DFT results

compound  space group  system  theory  remark  result
Ni3Sb4O6F6  I-43m  S substituting for O, 1 in 12  PBEsol+DMFT  not the ground state  maximum PM-phase persistent d-shell moment 1.921 μB; largest instantaneous d-shell moment m_inst 1.941 μB
Y2ScInN4  Pmm2  -  vdW-DF3-opt2  -  harmonic average of the effective mass of holes over crystal directions 0.369 m_0
La2TaN3O (100)  #71  9.9 Å film  HSE06 hybrid DFT  -  E_vac − E_CBM 1.68 eV
Ag2Cu2TeO6 (010)  #12  8.8 Å film  HSEsol  not the ground state  maximum site-projected spin moment 0.719 μB